tetragonal AgZn4 (I4/m), (110) surface, thickness t = 13.0 Å | SCAN+rVV10 (remark: doubtful: it includes the strain energy of another functional's geometry) | E_surf 1.29 J/m2
monoclinic SrTaF7 (P21/m), (010) surface, thickness t = 14.4 Å | PET-MAD-S 1.6+D3(BJ) (machine-learned potential) | E_surf 0.43 J/m2
wolframite-type GaTaO4 (P2/c), (010) surface, 5.6 Å film | r2SCAN+rVV10 (remark: doubtful: the cells may differ in a second way, such as a distortion that only some of them made, so their differences needn't come from the stated change) | E_surf 0.99 J/m2
tetragonal YScAs (P4/nmm), (100) surface, thickness t = 6.1 Å | r²SCAN | E_surf 1.27 J/m2
orthorhombic Y3Ir (Pnma), (100) surface, thickness t = 10.7 Å | LDA (remark: doubtful: it includes the strain energy of another functional's geometry) | E_surf 1.57 J/m2
tetragonal TaNb2Al (P4/mmm), (110) surface, thickness t = 9.5 Å | PET-MAD-S 1.6 (machine-learned potential) | E_surf 2.24 J/m2
orthorhombic PtAl3 (Pnma), (110) surface, thickness t = 7.6 Å | HSE06 (remark: doubtful: it includes the strain energy of another functional's geometry) | E_surf 1.27 J/m2
Cu (R-3m), (10-11) surface, 10.8 Å film | rev-vdW-DF2 | E_surf 1.63 J/m2; vs experiment: Cu (fcc, Fm-3m): mean surface energy = 1.75 J/m²
SrLa2 (I4/mmm), (110) surface, 7.9 Å film | MACE-MPA-0 (machine-learned potential) | E_surf 0.50 J/m2
trigonal BaGaGeH (P3m1), (11-20) surface, thickness t = 10.8 Å | LDA (remark: doubtful: it includes the strain energy of another functional's geometry) | E_surf 0.88 J/m2
orthorhombic Sr6Zn5Al (Cmmm), (010) surface, thickness t = 16.2 Å | r²SCAN | E_surf 0.57 J/m2
cotunnite-type MnF2 (Pnma), (001) surface, 3.4 Å film | r²SCAN (remark: not the ground state) | E_surf 0.17 J/m2